DFT results

| formula | space group | case | method | remark | average nearest-neighbor distance ⟨dNN⟩ [Å] | extent of the slab's atomic coordinates along the surface normal [Å] | minimum distance between any two atoms [Å] |
|---|---|---|---|---|---|---|---|
| sodium thallium bromide (Na3Tl2Br5) | C2/m, No. 12 | (100)-oriented surface, 6.3 Å thin film | HSE06 hybrid DFT | - | 2.861 | 4.470 | 2.690 |
| TiTaMoAl | P4mm | (110) surface, 9.2 Å film | r2SCAN meta-GGA | - | 2.677 | 7.501 | 2.621 |
| VCo4Ga3 | I4/mmm | (100) surface, 4.0 Å film | GGA-PBEsol | - | 2.361 | 2.622 | 2.230 |
| barium copper phosphide (Ba2Cu6P3) | P-62m, No. 189 | (10-10)-oriented surface, 20.0 Å thin film | r2SCAN meta-GGA | doubtful: the cells may differ in a second way, such as a distortion that only some of them made, so their differences needn't come from the stated change | 2.457 | 17.55 | 2.218 |
| Pt4In intermetallic | Imma, No. 74 | (001)-oriented surface, 20.8 Å thin film | r2SCAN meta-GGA | - | 2.699 | 19.26 | 2.635 |
| NaO2Br | P21/c | (010) surface, 11.3 Å film | HSE06 hybrid DFT | - | 1.882 | 9.661 | 1.718 |
| Be2Y2SiO7 (100) | P-421m, No. 113 | 10.9 Å thin film | HSE06 hybrid DFT | - | 1.688 | 9.742 | 1.497 |
| iron germanide (Fe3Ge) | Fm-3m, No. 225 | (110)-oriented surface, 4.0 Å thin film | GGA-PBEsol | - | 2.418 | 2.573 | 2.400 |